Calculated properties

## diamond cubic Si in Fd-3m, interstitial C, charge -1, spin 1/2, about Cs symmetry
PBEsol on HSE06 geometries results
sum of C atomic spin populations: 0.01 electrons
sum of Si atomic spin populations: 0.99 electrons

## CH3CH2O(ads) on Mo(110)
RPBE//rev-vdW-DF2 results
remark: the same calculation in rev-vdW-DF2 missed its lab check
formation energy referenced to gas-phase CH4, H2O and H2: 0.97 eV

## amorphous Al2O3 film surface with an areal OH density of 7.2/nm², reaction [C2H5S2]* + MoO2Cl2 → Cl* + [C2H5S2]MoO2Cl at a full inhibitor layer of 1,2-ethanedithiol (bound by ethanedithiol + OH* → C2H5S2* + H2O; 2.7 per nm²), 1.11 nm² supercell
optB88-vdW//r2SCAN+rVV10 results
remark: not checked against measurements; in the adsorbed product the ligand only bridges to the surface; one patch of a glass that a learned potential made; the slab has a lower form
E(adsorbed products) − E(separated reactants): -1.40 eV

## reaction (EtCp)* → cyclo[C(CHCH3)CHCHCHCH]* + H* on Al/Ni-terminated NiAl(110)
rev-vdW-DF2 results
remark: this method missed its lab check
transition-state energy relative to the adsorbed reactant: 0.80 eV

## amorphous InGaZnO4 (cooled at 3 K/ps), O atom (bonded to 1 Ga and 2 Zn; 3.35 Å from the defect) at interstitial H (charge -1; as a hydroxyl; nearest metals Ga at 2.5 Å, Zn at 2.5 Å, In at 2.6 Å, In at 2.6 Å and Zn at 3.3 Å)
r2SCAN results
remark: such values missed their lab check; a learned potential made the glass; it may ionize in a larger cell; metals trap two of the electrons, and in HSE06 such forms are almost never as stable as charge +1
¹⁷O quadrupolar coupling constant C_Q: 3.11 MHz
asymmetry parameter of the nuclear quadrupole interaction: 0.19

## tetragonal (P42/nmc) ZrO2 with Bi on 6.25% of the cation sites and compensating vacancies on 1.56% of the O sites, stress-free, one quasi-random Zr30Bi2O63 cell
HSE06 results
remark: the same calculation in r2SCAN+rVV10 missed its lab check; the tetragonal cell is distorted, and is tetragonal only on average
mean static relative permittivity at constant strain: 37.6
lowest principal static dielectric constant at constant strain: 21.6
ε_2^S (static, ε_1^S ≤ ε_2^S ≤ ε_3^S, principal values): 44.5
highest principal static k value at fixed strain: 46.8

## RhO2* dissociation to RhO* + O* at the (211) surface of rhodium
rev-vdW-DF2 results
remark: this method puts whole depositions too far uphill
reaction energy relative to isolated adsorbed species, without coadsorbate interactions: -0.27 eV

## an O vacancy with added 2 F near the interface of amorphous SiO2 on amorphous InGaZnO4, 1.2 Å into the amorphous InGaZnO4 from interface 2
r2SCAN results
remark: one site in one model; includes a wider rearrangement of the stack; a lower structure may be missing; not checked against measurements
dissociation energy into 2 separate interstitial F atoms 5.1 Å into amorphous InGaZnO4 (positive if bound), Fermi level at the valence band maximum of amorphous InGaZnO4: 0.92 eV
binding energy of 2 F atoms relative to separate interstitials 5.1 Å into amorphous InGaZnO4 (positive if bound), Fermi level in the middle of the amorphous InGaZnO4 band gap: 2.98 eV

## gaseous RuF2(CO), name: carbonyldifluororuthenium
binary-encounter-Bethe (BEB) theory on Hartree-Fock orbitals with an ωB97M-V threshold results
remark: not checked against measurements; Hartree-Fock's electronic state may differ from DFT's
Maxwellian EII rate coefficient at kT_e = 2 eV: 6.1e-17 m³/s
Maxwellian EII rate coefficient at kT_e = 3 eV: 6.6e-16 m³/s
Maxwellian EII rate coefficient at kT_e = 5 eV: 5.9e-15 m³/s
Maxwellian EII rate coefficient at kT_e = 10 eV: 4.1e-14 m³/s

## amorphous SiO2 dried to 1.4 free OH per nm², with strained Si atoms exposed, reaction [C6H5N]H* + MoO2Cl2 → [C6H5N]MoO2Cl* + HCl at a full inhibitor layer of aniline (bound by aniline → C6H6N* + H*; 1.4 per nm²), less one molecule per cell,, lateral cell area 1.45 nm², under 10 Pa of gas
transition-state theory on optB88-vdW//r2SCAN+rVV10 results
remark: not checked against measurements; one patch of a glass that a learned potential made; the slab has a lower form; with estimated vibrations
log10 of the net turnover frequency in s⁻¹ at 250 °C, neglecting competing reactions: -6.2
log10 of the net turnover frequency in s⁻¹ at 400 °C, neglecting competing reactions: -4.9
log10 of the net turnover frequency in s⁻¹ at 550 °C, neglecting competing reactions: -4.0

## cubic scandium(III) oxide in Ia-3, Li interstitial (Li_i), chemical potentials referenced to the elemental phases
r2SCAN with HSE06 band edges results
remark: a lower state may be missing; not checked against measurements
defect formation energy E^f for a mid-gap Fermi level: -0.73 eV
thermodynamically stable charge state at E_F = E_VBM + E_g/2: 1 e

## amorphous In-Ga-Zn-O (In:Ga:Zn = 4:2:3), In atom (bonded to 5 O at 2.06 to 2.19 Å), undefected host, quenched structure no. 6
r2SCAN with semicore states results
remark: such values missed their lab check, which had only other elements; a learned potential made the glass
¹¹⁵In C_Q: 191 MHz

## gaseous RuEt, name: ethylruthenium
binary-encounter-Bethe (BEB) theory on Hartree-Fock orbitals with an ωB97M-V threshold results
remark: not checked against measurements; Hartree-Fock's electronic state may differ from DFT's; a species has a lower, rearranged form
electron-impact total ionization cross section (TICS) at 8 eV: 0.123 Å²
electron-impact total ionization cross section (TICS) at 10 eV: 0.592 Å²
electron-impact total ionization cross section (TICS) at 12 eV: 1.38 Å²
electron-impact total ionization cross section (TICS) at 15 eV: 2.95 Å²
electron-impact total ionization cross section (TICS) at 20 eV: 5.68 Å²
electron-impact total ionization cross section (TICS) at 30 eV: 9.16 Å²

## (0001)-oriented wurtzite AlN between shorted (110)-oriented molybdenum electrodes, 8 cation planes thick, bcc Mo strained to fit the film, abrupt single-domain model, polarized from bottom to top, with one N moved from the film's outermost layer into the electrode at the bottom interface, one per 42 Å², neutral cell
RPBE on r2SCAN+rVV10 geometries results
remark: not checked against measurements; includes the electrode's rearranging
net energy of relocating that N atom into the electrode: 2.96 eV

## N(CH3)2 adsorbed on Si-terminated tetragonal MoSi2(112) precovered with 1.6 N(CH3)2 per nm², 1.24 nm² cell
r2SCAN+rVV10//rev-vdW-DF2 results
remark: the same calculation in rev-vdW-DF2 missed its lab check on clean surfaces
formation energy referenced to gas-phase CH4, NH3 and H2: 0.96 eV
shift in adsorption energy vs. the clean surface (positive if weaker): 0.17 eV

## gaseous As2H4, name: diarsane
PBE0-D3(BJ)//ωB97X-D3(BJ) results
vertical ionisation energy (VIE): 8.96 eV
IE_ad: 8.67 eV

## an isolated pair of neutral Ru and Re atoms, lowest electronic state found, head-on collision, by centre-of-mass energy
scalar-relativistic CCSD(T) results
remark: not checked against measurements; lacks spin-orbit coupling, which matters here; less sure, as one determinant describes the pair poorly
minimum approach distance at an energy of 1 eV: 1.699 Å
minimum approach distance at an energy of 3 eV: 1.650 Å

## amorphous TiO2 film surface with an areal OH density of 4.1/nm², reaction Ru(tmm)(CO)3 → Ru(tmm)(CO)2* + CO (Ru(tmm)(CO)3 = tricarbonyl(trimethylenemethane)ruthenium) at a full inhibitor layer of pyridine (bound by pyridine + H* → C5H6N*; 1.4 per nm²), less one molecule per cell,, 1.46 nm² supercell
ωB97M-V//r2SCAN+rVV10 results
remark: not checked against measurements; an unconfirmed saddle; one patch of a glass that a learned potential made
ΔE‡ relative to the separated reactants: 0.96 eV
activation energy from the adsorbed state: 1.65 eV

## AlAs (aluminium arsenide), substitutional Ge on the Al site (GeAl), most stable geometry for each charge state
r2SCAN results
remark: not checked against measurements
relaxation volume in charge state +1 with the Fermi level at the valence band maximum: 0.2 Å3
relaxation volume ΔV_rel of the +1 charge state, Fermi energy at the conduction band edge: -2.9 Å3
sensitivity of the defect formation energy to biaxial tensile strain in the (001) plane, charge state +1, electron chemical potential at the VBM: -1 meV/%
formation energy change per unit tensile strain under [110] uniaxial stress, q = +1, E_F at the valence band maximum: -1 meV/%

## freestanding (001)-oriented film of GeO2 in the α-PbO2 structure (Pbcn, 10 cation layers thick), bare slab, Miller indices for a 4.3 × 5.3 × 4.8 Å cell
one-shot HSE06 on r2SCAN+rVV10 orbitals and geometries results
remark: this method missed its lab check; the k-mesh can miss a band edge
ionisation potential from the bulk valence band maximum averaged over the two faces: 8.96 eV

## solid C6H18SSi2 (SMILES C[Si](C)(C)S[Si](C)(C)C), molecular crystal, space group C2/c, 2 formula units per primitive cell
rev-vdW-DF2 results
remark: this method missed its lab check on differences between like compounds; melting and decomposition are ignored; this functional's sublimation energies depend on the pseudopotentials
log10 vapour pressure (Pa) at -25 °C: -0.4
log10 vapour pressure (Pa) at 25 °C: 2.3
log10 vapour pressure (Pa) at 75 °C: 4.1
sublimation temperature T_sub at a vapour pressure of 1 mmHg: 295 K

## amorphous In-Ga oxide (In:Ga = 1:2), In atom (neighbours O at 2.08, 2.10, 2.11, 2.11 and 2.32 Å; nearest metal Ga at 3.02 Å; 2.17 Å from the defect) at an O vacancy (charge +1; the missing O was bonded to 4 In; nearest metals In at 2.2 Å, In at 2.3 Å, In at 2.3 Å, Ga at 3.3 Å and Ga at 3.6 Å)
r2SCAN results
remark: not checked against measurements; a learned potential made the glass; it may ionize in a larger cell; this method's Ga and In couplings were 30 to 70% too small in two measured radicals; the isotropic part lacks core polarization; this form is never the stable one in HSE06
isotropic part of the ¹¹⁵In hyperfine tensor: 385 MHz
¹¹⁵In HFCC (smallest-magnitude principal component): 379 MHz
A_mid(¹¹⁵In) (hyperfine principal value of intermediate magnitude): 381 MHz
¹¹⁵In HFCC (largest-magnitude principal component): 396 MHz

## amorphous In-Ga-Zn-O (In:Ga:Zn = 5:1:3), O atom (bonded to 4 In; 3.83 Å from the defect) at interstitial H (charge -1; as a hydroxyl; nearest metals Zn at 2.3 Å, Zn at 2.6 Å, Zn at 2.6 Å, In at 2.7 Å and Ga at 3.0 Å)
HSE06 on r2SCAN geometries results
remark: such values missed their lab check; a learned potential made the glass; it may ionize in a larger cell; metals trap two of the electrons, and in HSE06 such forms are almost never as stable as charge +1
¹⁷O quadrupolar coupling constant C_Q: 2.14 MHz

## W (110), bare, reaction Hf(NMe2)4 → C8H23HfN4* + H* (by C-H scission; Hf(NMe2)4 = tetrakis(dimethylamido)hafnium) at a full inhibitor layer of pyrrole (bound by pyrrole → C4H4N* + ½ H2; 4.7 per nm²), lateral cell area 1.48 nm², under 10 Pa of gas
transition-state theory on r2SCAN+rVV10 results
remark: not checked against measurements; a product has no bond to the surface, and might desorb; an unconfirmed saddle; assumes that the H is carried off; with estimated vibrations
log10 of the net turnover frequency in s⁻¹ at 150 °C, neglecting competing reactions: -17.8
log10 of the net turnover frequency in s⁻¹ at 250 °C, neglecting competing reactions: -15.7
log10 of the net turnover frequency in s⁻¹ at 350 °C, neglecting competing reactions: -14.2